Computed values

Crystal	Symmetry	Theory	Electron density of states mass [m_e]	Effective density of conduction states at 300 K [per cm³]	Distance to the next conduction band of its spin [eV]	Hole mass [m_e]	Hole density of states mass [m_e]	Effective density of valence states at 300 K [per cm³]
orthorhombic Mn$_{3}$SiO$_{4}$F$_{2}$	Pnma, no. 62	r2SCAN+U	0.45	7.5e+18	1.27	4.3	5.5	3.2e+20